First-principles data

compound, space group, case, method, remark, P 2p core-level binding energy shift relative to substitutional P on the Ga site in charge state +2 [eV], "P 2p BE shift due to initial-state effects, relative to the P-on-Ga defect at q = +2 [eV]", final-state relaxation contribution to the P 2p BE shift (reference: P on the Ga sublattice at charge +2) [eV]
wurtzite GaN, P63mc, "P on N's site next to interstitial Li, charge +1, atom: P with 4 Ga at 2.21 to 2.23 Å and 1 Li at 2.54 Å, part of the defect", r2SCAN ΔSCF, "such values missed their lab check, which had only other elements", -5.62, -5.16, -0.46